First-principles data

According to transition-state theory on HSE06-D3(BJ)//r²SCAN+rVV10, the reaction O-[C3H9Si]* + Zr(NMe2)4 → O-Zr(NMe2)3* + [C3H9Si]NMe2 (Zr(NMe2)4 = tetrakis(dimethylamido)zirconium) at a full inhibitor layer of (dimethylamino)trimethylsilane (bound by SiMe3(NMe2) + H* → SiC3H9* + C2H7N; 2.8 per nm²) on amorphous SiO$_{2}$ with 4.1 OH/nm² (cell footprint 1.45 nm², gas pressure set to 10 Pa) (remark: not checked against measurements; one patch of a glass that a learned potential made; the slab has a lower form; with estimated vibrations) has a log10 of the net turnover frequency in s⁻¹ at 150 °C, neglecting competing reactions of -27.1, a log10 of the net turnover frequency in s⁻¹ at 250 °C, neglecting competing reactions of -23.1 and a log10 of the net turnover frequency in s⁻¹ at 350 °C, neglecting competing reactions of -20.4.